Task: estimate the PBEsol result for the (100) surface of La4Ag3Sn (space group I4/mmm) (5.4 Å thin film).
Answer: density of states within about 0.2 eV of the Fermi energy 1.374 states/eV per atom

Task: estimate the LDA result for the (100) surface of Mg2YGa4 (space group C2/c) (8.1 Å thin film).
Answer: density of states within about 0.2 eV of the Fermi energy 0.620 states/eV per atom

Q: What does PBEsol give for the (101) surface of Co2CuAl3 (space group P4/mmm) (13.4 Å thin film)?
A: The density of states within about 0.2 eV of the Fermi energy is 0.559 states/eV per atom.

Task: estimate the WC result for the (100) surface of Ti4TaN4 (space group I4/m) (6.6 Å film).
Answer: density of states within about 0.2 eV of the Fermi energy 0.528 states/eV per atom

Task: estimate the PBEsol result for ScPd2In7 (space group I4/mmm).
Answer: density of states within about 0.2 eV of the Fermi energy 0.320 states/eV per atom, polycrystalline shear modulus in the Voigt-Reuss-Hill approximation 31.79 GPa, Young's modulus (Voigt–Reuss–Hill average) 84.22 GPa, C11 126.1 GPa, C12 44.54 GPa and C13 64.52 GPa

Task: estimate the LDA result for the (110) surface of TaV2Ru (space group F-43m) (6.5 Å thin film).
Answer: density of states within about 0.2 eV of the Fermi energy 1.251 states/eV per atom

Q: What does PBEsol give for the (11-20) surface of Ti2InN (space group R-3m) (6.1 Å film)?
A: The density of states within about 0.2 eV of the Fermi energy is 0.690 states/eV per atom.

Task: estimate the HSE06 result for the (10-10) surface of BaPd2Au (space group R-3m) (8.0 Å thin film).
Answer: density of states within about 0.2 eV of the Fermi energy 0.340 states/eV per atom

Task: estimate the r²SCAN result for a (10-10)-oriented film of FeB2 (≈10 Å thick, Fe → Co substitution at the outermost Fe sites).
Answer: density of states within about 0.2 eV of the Fermi energy 0.419 states/eV per atom

Task: estimate the HISS result for the (100) surface of Zr2Rh2Au (space group P4/mbm) (7.3 Å thin film) (remark: doubtful: the cells may differ in a second way, such as a distortion that only some of them made, so their differences needn't come from the stated change).
Answer: density of states within about 0.2 eV of the Fermi energy 0.556 states/eV per atom

Task: estimate the HSE06 result for the (100) surface of Pd6CuAl2 (space group Fmmm) (8.0 Å thin film).
Answer: density of states within about 0.2 eV of the Fermi energy 0.235 states/eV per atom

Q: What does mBEEF give for the (100) surface of TiPd2Au4 (space group C2/m) (9.0 Å thin film)?
A: The density of states within about 0.2 eV of the Fermi energy is 0.550 states/eV per atom.